Cu₂Cd₂N in P4/mmm, #123 | GGA-PBEsol | DOS near E_F (about ±0.4 eV) 0.354 states/eV per atom
Mg₁₀GaBi in C2, #5 | PBE+D3(BJ) (remark: doubtful: the k-mesh, or the interpolation on it, may be too coarse) | DOS near E_F (about ±0.4 eV) 0.416 states/eV per atom
Nb4C3Si in P63/mmc | GGA-PBEsol | DOS near E_F (about ±0.4 eV) 0.409 states/eV per atom
W₂MoS₆O₃ in Cmmm, #65, P = 1 GPa | r²SCAN | DOS near E_F (about ±0.4 eV) 0.250 states/eV per atom